r²SCAN+rVV10 gives an orthorhombic (Pca2_1) Hf0.5Zr0.5O2(001) ferroelectric capacitor with Rh(110) electrodes at zero bias (8 cation planes thick, ordered alloy, fcc Rh strained to fit the film, abrupt single-domain model, polarization counted from cubic fluorite, polarized from bottom to top, with one O moved from the film's outermost layer into the electrode at the bottom interface, one per 79 Å², neutral cell, planes counted from the interface that the polarization points away from) (remark: not checked against measurements; the moved atom left the layer that it was put in) a defect-induced band shift relative to the Fermi level in cation plane 7 of -0.03 eV and a defect-induced band shift relative to the Fermi level in cation plane 8 of -0.01 eV.